Calculated properties

monoclinic hafnium oxide (P21/c), point defect Rh_Hf, net spin 0 μB at charge -1 and 1 μB at charge -2 / HISS (remark: such values missed their lab check) / vertical emission energy for radiative capture of an electron by the defect in charge state -1 0.47 eV / optical ionization energy (vertical) for electron detrapping from charge -2 3.46 eV